{"formula": "tetragonal aluminum phosphide", "sg": "P4₂/mnm, #136", "case": "+3% biaxial strain in the (100) plane", "xc": "DFT (PBEsol)", "lowest Γ-point phonon frequency excluding acoustic modes (imaginary reported as negative) [cm^-1]": 54.91}
{"formula": "rhombohedral ordered Ga₀.₅Al₀.₅P", "sg": "R3m, #160", "case": "-0.75% biaxial strain in the (0001) plane", "xc": "PET-OMAD-S (machine-learned potential)", "lowest Γ-point phonon frequency excluding acoustic modes (imaginary reported as negative) [cm^-1]": 84.31}
{"formula": "L12 Fe3Pt", "sg": "Pm-3m", "case": "+3% biaxial strain in the (111) plane", "xc": "r2SCAN meta-GGA", "lowest Γ-point phonon frequency excluding acoustic modes (imaginary reported as negative) [cm^-1]": 138.9}
{"formula": "rhombohedral PSc₂Sn", "sg": "R3̄m, #166", "xc": "HISS", "lowest Γ-point phonon frequency excluding acoustic modes (imaginary reported as negative) [cm^-1]": 108.5}
{"formula": "cubic CoGeMn₂", "sg": "F4̄3m, #216", "case": "-3% biaxial strain in the (001) plane, other dimensions held", "xc": "r2SCAN meta-GGA", "remark": "doubtful: the run may have ended in a false, metastable or unconverged electronic or spin state", "lowest Γ-point phonon frequency excluding acoustic modes (imaginary reported as negative) [cm^-1]": 181.7}
{"formula": "Cs4Na2Li2TeSe3", "sg": "Fmm2", "case": "at 4.5 GPa", "xc": "HSE06 hybrid DFT", "lowest Γ-point phonon frequency excluding acoustic modes (imaginary reported as negative) [cm^-1]": 51.80}
{"formula": "monoclinic As₂BaGeO₈", "sg": "C2/m, #12", "case": "+0.5% biaxial strain in the (001) plane", "xc": "DFT (PBEsol)", "lowest Γ-point phonon frequency excluding acoustic modes (imaginary reported as negative) [cm^-1]": 50.77}
{"formula": "Ir4Cu3", "sg": "R3", "xc": "SevenNet-0 (machine-learned potential)", "lowest Γ-point phonon frequency excluding acoustic modes (imaginary reported as negative) [cm^-1]": 86.02}
{"formula": "tetragonal Nb₂NiPt", "sg": "I4/mmm, #139", "xc": "DFT (PBEsol)", "lowest Γ-point phonon frequency excluding acoustic modes (imaginary reported as negative) [cm^-1]": 139.3, "ab-plane electron-phonon resistivity at 300 K [μΩ cm]": 12.49, "e-ph resistivity at 300 K (I ∥ c) [μΩ cm]": 11.84, "total EPC strength λ": 0.410, "electronic mean free path at T = 300 K [nm]": 6.782}
{"formula": "InGa4Bi5", "sg": "I-4m2", "xc": "SevenNet-l3i5 (machine-learned potential)", "lowest Γ-point phonon frequency excluding acoustic modes (imaginary reported as negative) [cm^-1]": 23.36}
{"formula": "tetragonal AlCu₂GaSe₄", "sg": "I4̄, #82", "case": "on the lattice of Cu2GaAlS4", "xc": "r2SCAN meta-GGA", "lowest Γ-point phonon frequency excluding acoustic modes (imaginary reported as negative) [cm^-1]": 32.45, "⟨ε∞⟩": 7.686, "static refractive index n(0) averaged over directions": 2.772, "experimental value": "unstrained CuAl0.5Ga0.5Se2 (alloy, I-42d): electronic permittivity 5.44 (single crystal, along c, from reflectivity at 3000-4000 cm-1, infrared reflectivity)"}
{"formula": "SrAl4O7", "sg": "C2/c", "case": "+2% uniaxial strain along [010]", "xc": "r2SCAN meta-GGA", "lowest Γ-point phonon frequency excluding acoustic modes (imaginary reported as negative) [cm^-1]": 99.90, "⟨ε∞⟩": 2.656, "static refractive index n(0) averaged over directions": 1.630, "experimental value": "unstrained SrAl4O7 (C2/c): refractive index 1.614 (at 589 nm, least principal value)"}
{"formula": "orthorhombic ClCuK₂", "sg": "Cmcm, #63", "xc": "DFT (PBEsol)", "lowest Γ-point phonon frequency excluding acoustic modes (imaginary reported as negative) [cm^-1]": 29.39}
{"formula": "orthorhombic B₂FeMn₂", "sg": "Cmmm, #65", "xc": "r2SCAN meta-GGA", "lowest Γ-point phonon frequency excluding acoustic modes (imaginary reported as negative) [cm^-1]": 200.6}
{"formula": "Zn3SSe2", "sg": "P3m1", "xc": "MACE-MPA-0 (machine-learned potential)", "lowest Γ-point phonon frequency excluding acoustic modes (imaginary reported as negative) [cm^-1]": 33.58}
{"formula": "tetragonal Ag₅Hf", "sg": "P4/mmm, #123", "case": "-1% biaxial strain in the (001) plane", "xc": "HSE06 hybrid DFT", "lowest Γ-point phonon frequency excluding acoustic modes (imaginary reported as negative) [cm^-1]": 49.04}